Task: estimate the optB88-vdW//rev-vdW-DF2 result for the reaction Mo((CH3)3CN)2(N(CH3)2)2* → Mo((CH3)3CN)(N(CH3)2)2* + (CH3)3CN* on Mo(110) precovered with 9.1 O per nm² (cell cross-section 1.75 nm^2) (remark: the same calculation in rev-vdW-DF2 missed its lab check on clean surfaces' barriers; the layer rearranges into a higher form than its reference, and a lower one may exist).
Answer: activation barrier from the adsorbed reactant 0.38 eV

Task: estimate the r²SCAN+rVV10//rev-vdW-DF2 result for the reaction Al(C2H5)I2* → AlI2* + C2H5* on Al-terminated Al3Ti(110) (remark: the same calculation in rev-vdW-DF2 missed its lab check).
Answer: activation barrier from the adsorbed reactant 0.30 eV and energy of the transition state relative to the gas-phase reactant -1.84 eV

Q: What does r²SCAN+rVV10//rev-vdW-DF2 give for the reaction CH3* → CH2* + H* on Mo/N-terminated β-Mo2N(001) (remark: the same calculation in rev-vdW-DF2 missed its lab check)?
A: The activation barrier from the adsorbed reactant is 0.72 eV.

Q: What does r²SCAN+rVV10//rev-vdW-DF2 give for the reaction CH3CH(CH3)NC(CH3)(O)NCH(CH3)CH3* → iPr-amd* + O* on Cu(111) (iPr-amd: N,N'-diisopropylacetamidinate) (remark: the same calculation in rev-vdW-DF2 missed its lab check)?
A: The activation barrier from the adsorbed reactant is 0.04 eV.

Q: What does rev-vdW-DF2 give for conversion of the ring species cyclo[CH2CH2CHCHCH2CHCHCH]* to cyclo[CH2CHCHCHCH2CHCHCH]* with release of H* onto Rh(111) (remark: this method missed its lab check)?
A: The activation barrier from the adsorbed reactant is 0.40 eV.

Task: estimate the optB88-vdW//rev-vdW-DF2 result for splitting of Zn(C2H5)2* into Zn(C2H5)* and C2H5* on the (111) face of iridium with preadsorbed zinc at 15.5 × 10¹⁴ cm⁻² (cell cross-section 1.03 nm^2) (remark: the same calculation in rev-vdW-DF2 missed its lab check on clean surfaces' barriers).
Answer: activation barrier from the adsorbed reactant 0.19 eV, energy of the transition state relative to the gas-phase reactant -0.38 eV and energy of the transition state less that on the clean surface, both relative to the gas 1.42 eV

Q: What does r²SCAN+rVV10//rev-vdW-DF2 give for the reaction Ni(Cp)* → Ni* + (Cp)* on Al/Ni-terminated NiAl(110) precovered with 2.1 I per nm² (cell cross-section 0.94 nm^2) (remark: the same calculation in rev-vdW-DF2 missed its lab check on clean surfaces' barriers; only an estimate, as no saddle converged)?
A: The activation barrier from the adsorbed reactant is 1.87 eV, the reverse activation barrier from the separately adsorbed products is 0.78 eV and the energy of the transition state less that on the clean surface, both relative to the gas is -0.17 eV.

Q: What does r²SCAN+rVV10//rev-vdW-DF2 give for the surface dissociation step SiCl3I* + * → SiCl3* + I* on Ni/Si-terminated NiSi(111) (remark: the same calculation in rev-vdW-DF2 missed its lab check)?
A: The activation barrier from the adsorbed reactant is 0.47 eV and the energy of the transition state relative to the gas-phase reactant is -0.14 eV.

Task: estimate the r²SCAN+rVV10//rev-vdW-DF2 result for the reaction Al(Me-amd)(CH3)2* → Al(CH3)2* + Me-amd* on Ru(10-11) (Me-amd: N,N'-dimethylacetamidinate) (remark: the same calculation in rev-vdW-DF2 missed its lab check).
Answer: activation barrier from the adsorbed reactant 0.47 eV and energy of the transition state relative to the gas-phase reactant -3.15 eV

Task: estimate the RPBE//rev-vdW-DF2 result for the reaction C2H6* → C2H5* + H* on Si-terminated IrSi(011) (axes b < a < c) (remark: the reactant is unbound in this method, so this means little).
Answer: activation barrier from the adsorbed reactant 1.23 eV

Q: What does optB88-vdW//rev-vdW-DF2 give for the reaction CH3* → CH2* + H* on Al/Ir-terminated IrAl(110) (remark: the same calculation in rev-vdW-DF2 missed its lab check)?
A: The activation barrier from the adsorbed reactant is 0.62 eV.

Task: estimate the RPBE//rev-vdW-DF2 result for CH2NH2_ad → CHNH2_ad + H_ad on TiSi2(021) (C49 phase, Si termination, axes b > c > a).
Answer: activation barrier from the adsorbed reactant 1.47 eV

Task: estimate the r²SCAN+rVV10//rev-vdW-DF2 result for N–O bond scission of NO* to N* + O* over the Si termination of CoSi2(111) (remark: the same calculation in rev-vdW-DF2 missed its lab check).
Answer: activation barrier from the adsorbed reactant 0.45 eV

Q: What does rev-vdW-DF2 give for the elementary step SiBrI2* + * → SiBrI* + I* on tetragonal MoSi2(112) with Si termination (remark: this method missed its lab check; the surface itself rearranges)?
A: The activation barrier from the adsorbed reactant is 0.33 eV.

Task: estimate the r²SCAN+rVV10//rev-vdW-DF2 result for CH3CH(O)CH2NC(ads) → CH2CH(O)CH2NC(ads) + H(ads) on Ni-terminated δ-Ni2Si(100) (axes b < a < c) (remark: the same calculation in rev-vdW-DF2 missed its lab check).
Answer: activation barrier from the adsorbed reactant 1.04 eV

Task: estimate the RPBE//rev-vdW-DF2 result for the decomposition of the SiO adsorbate to O and Si adatoms on mixed Al/Rh-terminated RhAl(110).
Answer: activation barrier from the adsorbed reactant 0.81 eV and energy of the transition state relative to the gas-phase reactant -1.38 eV

Task: estimate the optB88-vdW//rev-vdW-DF2 result for surface decomposition of CH2NH2* to CH2NH* + H* on the Al termination of Al3Ta(110) (remark: the same calculation in rev-vdW-DF2 missed its lab check).
Answer: activation barrier from the adsorbed reactant 1.15 eV

Task: estimate the RPBE//rev-vdW-DF2 result for the surface reaction PtI2* → PtI* + I* on the Si-terminated PtSi(011) surface (axes b < a < c).
Answer: activation barrier from the adsorbed reactant 0.19 eV

Q: What does optB88-vdW//rev-vdW-DF2 give for BN* dissociation to B* and N* on γ-TiAl(110) with Al termination (remark: the same calculation in rev-vdW-DF2 missed its lab check)?
A: The activation barrier from the adsorbed reactant is 0.80 eV.

Task: estimate the optB88-vdW//rev-vdW-DF2 result for splitting of chemisorbed Hf(NH) into a hafnium adatom and adsorbed NH on HfN(100) with a mixed hafnium/nitrogen termination (remark: the same calculation in rev-vdW-DF2 missed its lab check; the program warned about an electronic state).
Answer: activation barrier from the adsorbed reactant 2.28 eV

Task: estimate the rev-vdW-DF2 result for the bond scission of adsorbed Ta(CH3O)2 that gives Ta(CH3O)* and CH3O* on the Si-terminated (10-12) surface of TaSi2 (remark: this method missed its lab check).
Answer: activation barrier from the adsorbed reactant 0.14 eV

Q: What does r²SCAN+rVV10//rev-vdW-DF2 give for dissociation of adsorbed CNH into CN* and H* on Al-terminated θ-CuAl2(001) (remark: the same calculation in rev-vdW-DF2 missed its lab check; the surface itself rearranges)?
A: The activation barrier from the adsorbed reactant is 1.03 eV.

Task: estimate the RPBE//rev-vdW-DF2 result for the reaction cyclo[C(CH2CH3)CH2CH2CHCH]* → EtCpH* + H* on Ru/Si-terminated CsCl-type RuSi(110) (EtCpH: 1-ethylcyclopentadiene).
Answer: activation barrier from the adsorbed reactant 0.75 eV